Q: What does r²SCAN give for florenskyite (FeTiP)?
A: The G is 111 GPa and the E-modulus is 273 GPa.

Q: What does HSE06 give for GaAsO4 (gallium orthoarsenate) (C2221)?
A: The theoretical smallest valence-to-conduction band separation at the same k-point is 5.44 eV.

Q: What does r2SCAN+D4 give for C2H6S2 (P21/c)?
A: The G is 4 GPa and the E-modulus is 9 GPa.

Q: What does r²SCAN give for Ti3CSb (Imma)?
A: The theoretical VBM–CBM gap is 0.0 eV.